| Compound | Space group | System | Functional | Remark | Result |
|---|---|---|---|---|---|
| low-density a-InGaZnO4 (ρ = 5.53 g/cm³) | - | O atom (bonded to 1 In, 1 Ga and 2 Zn; 3.23 Å from the defect) at an O vacancy holding one H (charge +1; as H on metal; the missing O was bonded to 2 In, 1 Ga and 1 Zn; nearest metals Ga at 1.8 Å, In at 2.2 Å, In at 2.6 Å, Zn at 3.6 Å and Zn at 3.7 Å) | r²SCAN | such values missed their lab check; a learned potential made the glass; includes a lasting rearrangement of the glass | quadrupole coupling C_Q of ¹⁷O -3.60 MHz; field-gradient asymmetry η 0.72 |
| fluorinated wurtzite ZnO(10-10) with 11.9 F/nm² | - | ligand transfer F* + HI → I* + HF, which hands I to a top Zn atom (originally bonded to 4 F and 1 O), 1.34 nm² slab cell | ωB97M-V//r2SCAN+rVV10 | not checked against measurements; the surface is metastable, as it has a lower form | adsorption energy before reaction (negative if bound) -0.36 eV; reaction energy (from the separated reactants to the separated products) -0.78 eV; reaction energy (from the separated reactants to the adsorbed products, before desorption) -0.98 eV; desorption energy of the gaseous product 0.20 eV |
| single gas-phase pair of neutral K and Hg atoms | - | in the lowest electronic state located | scalar-relativistic r2SCAN | - | energy of the next electron configuration found above the lowest (2.8 Å apart) 0.48 eV; energy of the next electron configuration found above the lowest (3 Å apart) 0.63 eV; energy of the next electron configuration found above the lowest (3.25 Å apart) 0.79 eV |
| gas-phase EI fragmentation MoCl(CO)3 + e⁻ → [Mo(CO)3]⁺ + Cl + 2e⁻ | - | - | CCSD(T)//ωB97X-D3(BJ) | not checked against measurements | thermochemical threshold energy at 0 K 11.67 eV |
| a free-standing (-101) film of 8 cation layers cut from monoclinic (P21/c) HfO2 | - | with 4 H2O taken up on each face per 35 Å² cell | r2SCAN+rVV10 | not checked against measurements | spacing between cation layers 1 and 2 (counted from the surface, mean of both faces) 1.895 Å; spacing between cation layers 2 and 3 (counted from the surface, mean of both faces) 1.994 Å; spacing between cation layers 3 and 4 (counted from the surface, mean of both faces) 1.973 Å; spacing between cation layers 4 and 5 (counted from the surface, mean of both faces) 1.965 Å |
| 180° DW on (10-10) in wurtzite-type Al0.741Mg0.130Ti0.130N | - | inversion domain boundary of zigzag IDB* type, one randomly generated alloy arrangement with 216 sites | r2SCAN+rVV10 | - | lattice constant a (of a single domain) 3.170 Å; lattice constant c (of a single domain) 4.983 Å |
| CCHCHCH(O)CC* fragmentation step giving CCHCHCHO* + C2* on an Mo(321) slab | - | - | harmonic transition-state theory on optB88-vdW//rev-vdW-DF2 | the same calculation in rev-vdW-DF2 missed its lab check on barriers; the barrier may be too low, as DFT didn't follow the whole path | log10 of the forward rate constant in s⁻¹ (200 °C) 8.8; log10 of the forward rate constant in s⁻¹ (300 °C) 9.7; log10 of the forward rate constant in s⁻¹ (400 °C) 10.2; log10 of the backward rate constant in s⁻¹ (300 °C, per site at unit coverages) 3.9 |
| bare Ru(0001) | - | band of the antisymmetric C-H stretch of CH3 bonded to C (2 modes per cell) at the reacting site after the step EtSH → SEt* + H* (EtSH dissociates at a bond to H), 1.0 nm² cell | PBEsol | the product may have lower forms | mean length of the stretching bonds 1.104 Å |
| amorphous In-Ga-Zn oxide (In:Ga:Zn = 2:1:1) | - | O atom (bonded to 3 In and 1 Ga; 2.43 Å from the defect) at an O vacancy (charge +2; the missing O was bonded to 2 In and 1 Ga; nearest metals In at 2.3 Å, Ga at 2.4 Å, In at 2.4 Å, In at 2.7 Å and Ga at 3.5 Å) | LAK on r2SCAN geometries | such values missed their lab check; a learned potential made the glass; includes a lasting rearrangement of the glass | quadrupole coupling C_Q of ¹⁷O 3.53 MHz |
| surface reaction OH(ads) → H(ads) + O(ads) on Co(0001) | - | - | rev-vdW-DF2 | - | O-H distance in the transition state (breaking bond) 1.31 Å; magnitude of the transition state's imaginary frequency (rigid slab) 1253 cm-1; net Bader charge on the adsorbate in the transition state -0.79 e; zero-point correction to the forward barrier -0.19 eV |
| LuNi2Si2 | I4/mmm | (101) single crystal, in-plane transport perpendicular to [010], fully diffuse surface scattering (p = 0) | r2SCAN + a Boltzmann size-effect model | not checked against measurements; its bulk resistivity comes from a calculation that missed its lab check | square-wire resistivity at 295 K (5 nm wide) 26.7 μΩ cm; square-wire resistivity at 295 K (10 nm wide) 19.6 μΩ cm; square-wire resistivity at 295 K (20 nm wide) 16.1 μΩ cm |
| adsorbed cyclo[CH(SiCl)CHCHCHCH] on the Si-terminated PtSi(011) surface (axes b < a < c) | - | - | rev-vdW-DF2 | - | net Bader charge on the adsorbate -0.78 e; work function change on adsorption (one adsorbate per 1.58 nm²) -0.33 eV; highest harmonic wavenumber of the adsorbate 3099 cm-1 |
| gas-phase reaction SiH2I2 + NH3 → SiH2I(NH2) + HI | - | - | r2SCAN-D4//PBE0-D3(BJ) | not checked against measurements; the saddle lies below the separated products; the barrier from the reactants' complex may be much higher | activation enthalpy at 298 K (one step, from separated reactants) 0.7 kJ/mol |
| yttrium- and scandium-doped Pca2_1 HfO2 with the two dopants on 3.12% and 3.12% of the cation sites respectively and 1.56% of the O sites vacant for charge compensation | - | zero external stress, random alloy modelled by one Hf30YScO63 SQS | r²SCAN | not checked against measurements | mean optical permittivity 4.65 |
| a-SiO2 (4.1 OH/nm²) | - | reaction Mo(CO)6 → Mo(CO)5* + CO at a full inhibitor layer of butyl(dimethylamino)dimethylsilane (bound by SiMe2(nBu)(NMe2) + H* → SiC6H15* + C2H7N; 2.1 per nm²), in-plane cell area 1.45 nm², pressure of the gas 10 Pa | transition-state theory on ωB97M-V//r2SCAN+rVV10 | not checked against measurements; one patch of a glass that a learned potential made; the slab has a lower form; with estimated vibrations | Arrhenius activation energy of the reaction from the adsorbed state (250 °C) 1.47 eV; log10 of the rate constant of the reaction from the adsorbed state in s⁻¹ (250 °C) -2.0; log10 of the reverse rate constant in s⁻¹ (250 °C) 8.5; log10 of the reaction probability per collision (250 °C) -14.9 |
| O-deficient orthorhombic Pca2_1 Hf0.5Zr0.5O2 with uncompensated vacancies on 3.12% of the O sites | - | ε_biax = 0%, (001) film, one Hf16Zr16O62 SQS, monodomain, axes: 1 long, 3 along P (P = 0 in fluorite) | PBEsol | not checked against measurements | piezoelectric constant d33,f of a clamped film (along its normal) -5.19 pm/V |